Zr3TiTe8, Cl atom occupying a Te lattice site (next to 1 Ti and 2 Zr) in a sheet, 1 of 24 replaced by HSE06 -> work function Φ 4.73 eV
Pd2AuSe3 (space group P-3m1), neutral Pd interstitial, 36-atom cell, from the pure elements by r2SCAN -> defect formation energy -0.16 eV
BaCuSbSe3 (010) surface (space group No. 11), 8.2 Å thick by TASK -> VBM depth below vacuum 3.98 eV
Ti2InGa (110) surface (space group No. 123), 6.1 Å thick by HSE06 (remark: doubtful: it includes the strain energy of another functional's geometry) -> surface energy per unit area 1.59 J/m^2
HfFeIr2Co2Ga2 (space group No. 115), neutral Hf on the Ir site, 32-atom simulation cell, with respect to the elemental phases by SevenNet-l3i5 (machine-learned potential) -> defect formation energy 1.46 eV
Rh2In5 (001) surface (space group No. 12), 14.3 Å thick by BEEF-vdW (remark: doubtful: it includes the strain energy of another functional's geometry) -> surface energy per unit area 0.76 J/m^2
Ga3Al2P2Sb3 (010) surface (space group No. 8), 4.1 Å thick by HSE06 -> computed bandgap 2.14 eV
Ga5P4Sb (space group I-4), neutral O interstitial, 30-atom cell, from the pure elements by PBEsol+D3 (remark: doubtful: it includes the strain energy of another functional's geometry) -> defect formation energy -1.51 eV
Ca2PtPd (110) surface (space group No. 225), 7.3 Å thick by HSEsol -> work function Φ 3.36 eV
HfNbCN (space group No. 156) by PBEsol (remark: without LO-TO splitting) -> highest-frequency Γ mode without LO–TO splitting 720 cm-1
Hf4BC3 (space group Pm-3m), neutral Hf vacancy (next to 6 C), 32-atom cell, from the pure elements by PET-OMat-S (machine-learned potential) -> defect formation energy 9.00 eV
TiAl2 (space group Cmmm), Ag substituting for Ti, 12.5% Ag by r2SCAN -> unit-cell edge length a 3.937 angstrom, b-axis lattice constant 12.06 angstrom, c 3.996 angstrom, average distance from the impurity site to the 12 nearest atoms 2.841 angstrom, ΔV/V (per-atom volumes) 0.607 %
tantalum pentoxide (space group No. 65), Te atom occupying a Ta lattice site, 12.5% Te doping by PBEsol (remark: doubtful) -> total magnetic moment per cell 0.333 Bohr magnetons, largest single-site spin moment (m_max) 0.052 Bohr magnetons
Mg4In2N (space group No. 141) by PBEsol -> near-Fermi-level density of states (DOS, window half-width ≈ 0.4 eV) 0.184 states/eV per atom, G_VRH 45.06 GPa, polycrystalline Young's modulus (Hill) 109.3 GPa, single-crystal elastic constant C11 110.8 GPa, single-crystal elastic constant C12 45.76 GPa, single-crystal elastic constant C13 38.71 GPa
Pt2Cu (space group No. 166) by PBEsol -> atomic volume 14.0 Å³ per atom
La2NiTiO6 (space group No. 148) by PBEsol+DMFT (remark: not the ground state) -> computed bandgap 2.85 eV